Calculated properties

1. gas-phase reaction HfI4 + HOSiH2OSiH2OH → Hf(OSiH2OSiH2OH)I3 + HI, second reactant: a molecular model of a pair of neighbouring silanols; surface modeled: silica: ωB97X-D3(BJ) H-O Mayer bond order (longer reacting bond in the second reactant) 0.93
2. precursor complex of the gas-phase MoOF₄ + HOSiH₂OSiH₂OH reaction yielding Mo(OSiH₂OSiH₂OH)(OH)F₄, singlet; path: proton relay through the neighboring OH; second reactant: a molecular model of a pair of neighbouring silanols; surface modeled: silica: ωB97X-D3(BJ) bond order from Mayer analysis of the longer H–O bond formed on going from reactants to products 0.00